DFT results

* a C dangling bond (backed by three Si) with added NH2 near the interface of Al2O3 on 4H-SiC(0001), 1.1 Å into the 4H-SiC from interface 2, the C face, (000-1), of 4H-SiC against Al2O3: HSE06 (remark: one site in one model; the passivant also bonds to other atoms; its depth differs with its charge) total spin magnetization in charge state 0 0.00 μB
* As replacing the dangling-bond Si (backed by two Si and one O) near HfSiO4 on Si(001), 0.6 Å deep in Si, interface 2, bottom Si(001)/HfSiO4 interface: HSE06 (remark: one site in one model) total spin magnetization in charge state 0 0.00 μB, d(As–O), shortest bond of the As atom, q = 0 1.812 Å, IAO partial charge on As (charge state 0) 0.36 e
* N_O with added H near the a-Al2O3/a-InGa3Zn2O8 interface, distance from interface 1 into the amorphous InGa3Zn2O8: 0.2 Å: HSE06 (remark: one site in one model; the passivant doesn't stay bonded at the defect; its depth differs with its charge) total spin magnetization in charge state +3 1 μB, max. Hirshfeld spin per atom (N, q = +3) 0.61 μB
* indium on the aluminum site near the interface of a-Al2O3 on a-InGaZn4O7, a-Al2O3 side, 1.7 Å from interface 2, site with 5 O nearest neighbors: HSE06 (remark: one site in one model) total spin magnetization in charge state 0 0.00 μB, d(In–O), shortest bond of the In atom, q = 0 2.025 Å, IAO partial charge on In (charge state 0) 1.22 e
* one O atom on free-standing graphene with a single C vacancy whose 3 rim atoms are replaced by N, where it lands: rev-vdW-DF2 on r2SCAN+rVV10 geometries M_tot (spin) 0.99 μB
* N vacancy with added O near the interface of Si3N4 on the polar faces of GaN, in the GaN, 1.4 Å away from interface 1 with Si3N4, gallium face (0001): HSE06 (remark: one site in one model) total spin magnetization in charge state +1 0.00 μB, d(O–Ga), shortest bond of the O atom, q = +1 1.988 Å, IAO partial charge on O (charge state +1) -0.71 e
* Si vacancy with 3 N in place of 3 C beside it near the interface of SiO2 on the polar faces of 4H-SiC, d = 3.2 Å into 4H-SiC, interface 1: SiO2/Si-face 4H-SiC(0001): HSE06 (remark: one site in one model) total spin magnetization in charge state -1 0.00 μB
* interstitial H near the interface of Al2O3 on cation-terminated In0.5Ga0.5As(001), 5.1 Å into the amorphous Al2O3 from interface 1, the upper cation-terminated (001) face of In0.5Ga0.5As against Al2O3, bonded to 1 O at charge +1, bonded to 2 Al at charge -1: HSE06 (remark: one site in one model) total spin magnetization in charge state +1 0.00 μB, d(H–O), shortest bond of the H atom, q = +1 0.961 Å, IAO partial charge on H (charge state +1) 0.38 e
* one F atom on free-standing graphene with a divacancy whose 4 rim atoms each carry one H, TS geometry for crossing the membrane: HSE06-D3(BJ) on r2SCAN+rVV10 geometries (remark: the highest hop lies on one face, not in the crossing) M_tot (spin) 1 μB
* missing O atom near the interface of amorphous HfO2 with amorphous In2O3, distance to interface 1 = 2.0 Å, in a-HfO2, nearest neighbors 3 × Hf, 1 × In: HSE06 (remark: one site in one model) total spin magnetization in charge state +2 0.00 μB, minimum cross-vacancy In-Hf distance, q = +2 3.09 Å
* tungsten on the gallium site near the interface of a-Al2O3 on a-InGaZnO4, a-InGaZnO4 side, 0.6 Å from interface 2, site with 5 O nearest neighbors: HSE06 (remark: one site in one model) total spin magnetization in charge state +3 0.00 μB, d(W–O), shortest bond of the W atom, q = +3 1.755 Å, IAO partial charge on W (charge state +3) 2.04 e
* H interstitial near the interface between HfO2 and In-terminated InAs(001), 7.1 Å into the InAs from interface 2, the lower cation-terminated (001) face of InAs against HfO2, bonded to 1 As at charge +1, bonded to 1 In at charge -1: HSE06 (remark: one site in one model; its depth differs with its charge) total spin magnetization in charge state +1 0.00 μB, d(H–As), shortest bond of the H atom, q = +1 1.529 Å, IAO partial charge on H (charge state +1) -0.05 e
* missing O atom near the interface of noncrystalline SiO2 with the β-Ga2O3(-201) surface, site 1.7 Å inside β-Ga2O3, measured from interface 2, coordinated by 3 Ga: HSE06 (remark: one site in one model) total spin magnetization in charge state +1 1 μB, shortest Ga-Ga distance across the vacancy in charge state +1 3.44 Å, max. Hirshfeld spin per atom (Ga, q = +1) 0.67 μB
* interstitial O near the interface of amorphous HfO2 on amorphous InGaZn4O7, 5.1 Å into the amorphous InGaZn4O7 from interface 2, bonded to 2 Ga + 2 Zn at charge 0, bonded to 2 Ga + 2 Zn at charge -2: HSE06 (remark: one site in one model; the defect moves or rebonds away from this site) total spin magnetization in charge state -1 1 μB, d(O–Ga), shortest bond of the O atom, q = -1 1.928 Å, IAO partial charge on O (charge state -1) -0.98 e, max. Hirshfeld spin per atom (O, q = -1) 0.49 μB
* single Rh impurity atom in glassy SiOₓ with x = 1.5, charge state q = +1, arithmetic mean over cells: r2SCAN (remark: the glass is a bond-switching model; charge or spin leaves the guest in some cells; an electronic state is unsure) M_tot (migration transition state) 0.0 μB, dNN(Rh) at the migration transition state 2.10 Å, distortion energy of the amorphous matrix at the saddle point for migration 4.02 eV
* an O vacancy with added N near the interface of amorphous HfO2 on amorphous Al2O3, 0.1 Å into the amorphous Al2O3 from interface 1: HSE06 (remark: one site in one model) total spin magnetization in charge state +3 0.00 μB, d(N–O), shortest bond of the N atom, q = +3 1.224 Å, IAO partial charge on N (charge state +3) -0.06 e
* F-decorated V_P near the interface of In0.5Ga0.5As grown pseudomorphically on InP(001), 2.3 Å from interface 1 on the InP side: HSE06 (remark: one site in one model; its depth differs with its charge) total spin magnetization in charge state -2 0.00 μB, d(F–In), shortest bond of the F atom, q = -2 2.076 Å, IAO partial charge on F (charge state -2) -0.57 e
* N_Si close to the SiO2–Si(001) interface, 2.9 Å into the Si from interface 2, Si coordination 4: HSE06 (remark: one site in one model) total spin magnetization in charge state 0 1 μB, d(N–Si), shortest bond of the N atom, q = 0 1.822 Å, IAO partial charge on N (charge state 0) -0.96 e, max. Hirshfeld spin per atom (Si, q = 0) 0.50 μB
* zinc on the hafnium site near the interface of a-HfO2 on a-InGa3Zn2O8, a-HfO2 side, 1.0 Å from interface 1, site with 5 O nearest neighbors: HSE06 (remark: one site in one model) total spin magnetization in charge state 0 0.00 μB, d(Zn–O), shortest bond of the Zn atom, q = 0 1.926 Å, IAO partial charge on Zn (charge state 0) 1.53 e
* 1H-MoS2 monolayer (free-standing) with two nearest-possible S vacancies on opposite faces, plus one N atom, TS geometry for crossing the membrane: HSE06-D3(BJ) on r2SCAN+rVV10 geometries (remark: bonds of the sheet break open) M_tot (spin) 1 μB, calculated Γ-point band gap (79-atom sheet supercell) 0.76 eV
* interstitial B atom in the vicinity of the a-SiO2/a-InGaZnO4 interface, z = 0.6 Å into a-SiO2 (z = 0 at interface 2), nearest bonded atoms 3 O at q = +3 and 3 O at q = +1: HSE06 (remark: one site in one model) total spin magnetization in charge state +1 0.00 μB, d(B–O), shortest bond of the B atom, q = +1 1.357 Å, IAO partial charge on B (charge state +1) 0.64 e
* interstitial H near the interface of SiO2 on relaxed Si0.25Ge0.75(001), distance to interface 2 = 2.8 Å, in a-SiO2, CN(Ge) = 1 at q = +1, CN(H) = 1 at q = -1: HSE06 (remark: one site in one model; the defect moves or rebonds away from this site) total spin magnetization in charge state -1 0.00 μB, closest-neighbor bond length of the H atom, to another H, charge state -1 0.746 Å, IAO partial charge on H (charge state -1) -0.02 e
* Ga vacancy (V_Ga) near the heterojunction of pseudomorphic Al0.5Ga0.5N with GaN(0001), 1.6 Å deep in GaN from interface 2, the N-polar (000-1) face of GaN in contact with Al0.5Ga0.5N, 4-fold N coordinated: HSE06 (remark: one site in one model; the defect moves or rebonds away from this site) total spin magnetization in charge state +2 1 μB, shortest N-N distance across the vacancy in charge state +2 1.43 Å, max. Hirshfeld spin per atom (N, q = +2) 0.59 μB
* In on Si's site with added H near the interface of Si3N4 on Si(001), 3.9 Å into the Si from interface 1: HSE06 (remark: one site in one model) total spin magnetization in charge state 0 0.00 μB